DFT results

r2SCAN ΔSCF on r2SCAN+rVV10 geometries predicts that a surface Al atom (bonded to 5 O, and to N of the adsorbate; 1.9 Å below the adsorbate-free surface's top heavy atom) beside intact adsorbed BuNH2 on Al2O3 (amorphous, 7.2 surface OH per nm²) (adsorption density 0.90 nm⁻²) (remark: one small patch, and a learned potential made the glass; the surface is metastable, as it has a lower form; its calibration, in a metal, may not carry over) has an Al 2p3/2 binding energy (referenced to the vacuum level of the adsorbate-free surface, calibrated to one measured line) of 79.78 eV.

PBEsol ΔSCF on r2SCAN+rVV10 geometries gives a surface Al atom (bonded to 6 Ni and 4 Al, and to Ni of the adsorbate; level with the adsorbate-free surface's top heavy atom) beside reacted Ni(CO)4 (split into C3NiO3 (on Al and Ni) and CO (on Ni)) on bare NiAl(110) (coverage 1.08 per nm²) (remark: its lab check passed, but had no case like this; its calibration, in a metal, may not carry over; other products may be lower) an Al 2p3/2 binding energy (referenced to the Fermi level, calibrated to one measured line) of 72.50 eV.

RPBE ΔSCF on r2SCAN+rVV10 geometries gives a surface Al atom (bonded to 6 Ru and 4 Al, and to Cl of the adsorbate; 0.1 Å below the adsorbate-free surface's top heavy atom) beside intact adsorbed WCl6 on clean RuAl(110) (adsorption density 1.00 nm⁻²) (remark: its lab check passed, but had no case like this; its calibration, in a metal, may not carry over; at best metastable, as a reacted form is lower) an Al 2p3/2 binding energy (referenced to the Fermi level, calibrated to one measured line) of 72.26 eV.

PBEsol ΔSCF on r2SCAN+rVV10 geometries gives a surface Al atom (bonded to 3 N and F; 1.8 Å below the adsorbate-free surface's top heavy atom) beside intact adsorbed HfCl4 on AlN(0001), with three F for every four top Al atoms (coverage 1.00 per nm²) (remark: its lab check passed, but had no case like this; the slab has an unscreened polarization field; the slab's own field lowers the top's lines by roughly 0.55 eV against the substrate's; its calibration, in a metal, may not carry over; a bond of the surface opens) an Al 2p3/2 binding energy (referenced to the vacuum level of the adsorbate-free surface, calibrated to one measured line) of 80.66 eV.